hafnium titanium nitride HfTiN2 (P4/nmm), C at the N position (next to 5 Hf and 1 Ti), 12.5% C / DFT (PBE) / average DOS within approximately ±0.4 eV of the Fermi level: 0.374 states/eV per atom
ZrSnS2Se2, neutral S vacancy in a sheet, 36-atom cell, from the pure elements / DFT (PBE) / formation enthalpy: 0.34 eV